DFT results

crystal; space group; case; theory; remark; result
monoclinic S8SnTi2Zr; P2/m, No. 10; -; rVV10; -; formation energy -1.21 eV per atom
half-Heusler GePtTi; F-43m, No. 216; -; evGW0@r²SCAN; -; theoretical smallest direct gap 2.320 eV
Ba2SrZn3O6; C2; -; PBEsol; -; "mean electronic relative permittivity 4.191; long-wavelength refractive index (mean over directions) 2.047"
tetragonal BaMn2Sb2; I4/mmm, No. 139; under uniaxial strain of +3% in the [100] direction, other dimensions fixed; PBEsol; not the ground state; lowest optical phonon at the zone centre (negative if imaginary) 21.39 cm⁻¹
Cd7Se3Te4; R3m; -; HISS; -; volume 32.0 Å³ per atom
tetragonal AlCuNi2; I-4m2, No. 119; -; PBEsol; -; "density of states within about 0.2 eV of the Fermi level 0.518 states/eV per atom; mean Fermi velocity 4.691 10⁵ m/s; shear modulus (Hill average) 72.72 GPa; Young's modulus (Hill average) 193.0 GPa; elastic constant C11 237.8 GPa; elastic constant C12 158.3 GPa"
tetragonal AsMnOSc; P4/nmm, No. 129; (001)-plane biaxial strain: +1%, cell clamped out of plane; r2SCAN; -; lowest optical phonon at the zone centre (negative if imaginary) 31.77 cm⁻¹
D022 titanium trialuminide; -; -; HSE12s; -; lowest optical phonon at the zone centre (negative if imaginary) 211.5 cm⁻¹
monoclinic lithium manganese(III) oxide; P2/c, No. 13; -; HSE06; -; theoretical band gap 3.52 eV
trigonal Mo3Ta4W2; P-3m1, No. 164; -; r²SCAN+SOC; -; density of states within about 0.2 eV of the Fermi level 0.587 states/eV per atom
orthorhombic ordered In0.4Ga0.6P0.4As0.6; Imm2, No. 44; +1% isotropic strain within the (001) plane; PBEsol; -; lowest optical phonon at the zone centre (negative if imaginary) 48.63 cm⁻¹
cubic IrMgRhTi; F-43m, No. 216; -; BEEF-vdW; -; "density of states within about 0.2 eV of the Fermi level 0.165 states/eV per atom; mean Fermi velocity 3.799 10⁵ m/s; shear modulus (Hill average) 89.24 GPa; Young's modulus (Hill average) 228.3 GPa; elastic constant C11 285.4 GPa; elastic constant C12 115.5 GPa"
Hf6N2O; P-31m; -; HISS; -; lowest optical phonon at the zone centre (negative if imaginary) 112.3 cm⁻¹
Rh2ZnGe; P4/mmm; -; PBEsol+DMFT; -; "largest lasting moment of a d shell in the paramagnet 0.032 μB; largest instantaneous moment of a d shell 1.128 μB; mass enhancement of the quasiparticles 1.090"
monoclinic BiK2S4Y; P2/m, No. 10; +0.75% [100] uniaxial strain; PBEsol; -; volume 25.9 Å³ per atom
monoclinic CaHfO5Si; C2/c, No. 15; -; HSE06; -; theoretical smallest direct gap 6.786 eV